First-principles data

We ran DFT-r2SCAN on a neutral missing O atom in α-Ca2P2O7 (4e site (0.33, 0.59, 0.57), under O-rich conditions) and found that its unrelaxed E_form is 5.47 eV and its ΔM_net is 0.0 μ_B. When a neutral missing Ag atom in chalcopyrite AgGaS2 (μ_Ag at the Ag-rich limit) is calculated with DFT-r2SCAN, the unrelaxed E_form is 1.25 eV. When a neutral missing Ru atom in Ta2Ru3Zn [No. 123] (Wyckoff position 1c at (0.5, 0.5, 0), Ru-rich limit) is calculated with DFT-r2SCAN, the unrelaxed E_form is 2.06 eV and the ΔM_net is 0.0 μ_B. When a neutral Cd vacancy in Cd3BeTe4 [I-42m] (site 4d at 0 0.5 0.25, Cd-rich) is calculated with r²SCAN+rVV10, the unrelaxed E_form is 3.14 eV and the ΔM_net is 0.0 μ_B. When a neutral missing P atom in BaPt2P3 [No. 14] (4e site (0.07, 0.12, 0.57), under P-rich conditions) is calculated with DFT-r2SCAN, the unrelaxed E_form is 3.48 eV. When a neutral missing Ga atom in Sr3Ga3Ge2SbO14 [No. 150] (μ_Ga at the Ga-rich limit) is calculated with DFT-r2SCAN, the unrelaxed E_form is 10.92 eV and the ΔM_net is 1 μ_B. When a neutral missing Sb atom in ordered Sb2Se1.5S1.5 [No. 11] (2e site (0.68, 0.25, 0.53), under Sb-rich conditions) is calculated with r²SCAN+rVV10, the unrelaxed E_form is 3.38 eV and the ΔM_net is 1 μ_B. We ran DFT-r2SCAN on a neutral missing O atom in CaGeO3 perovskite [No. 62] (Wyckoff position 4c at (0.49, 0.25, 0.57), O-rich limit) and found that its unrelaxed E_form is 5.13 eV and its ΔM_net is 0.0 μ_B. When a neutral Cu vacancy in Cu2MgO3 [Pmmn] (Cu-rich) is calculated with DFT-r2SCAN, the unrelaxed E_form is 3.11 eV and the ΔM_net is 1 μ_B. We ran DFT-r2SCAN on a neutral missing Lu atom in LuBiO4 [No. 15] (μ_Lu at the Lu-rich limit) and found that its unrelaxed E_form is 16.69 eV and its ΔM_net is 1 μ_B. We ran r²SCAN+rVV10 on a neutral missing Se atom in ordered W0.75Mo0.25Se2 [No. 187] (2h (1/3, 2/3, z) site with z = 0.44, under selenium-rich conditions) and found that its unrelaxed E_form is 3.25 eV and its ΔM_net is 0.0 μ_B. We ran DFT-r2SCAN on a neutral missing Pd atom in Pd2ZrGa [No. 225] (μ_Pd at the Pd-rich limit) (remark: Another defect let the crystal relax to a form that is 8 meV per atom lower, so the crystal may be unstable, though in a metal so small a gain may come from the sampling of k-points) and found that its unrelaxed E_form is 1.34 eV and its ΔM_net is 0.0 μ_B.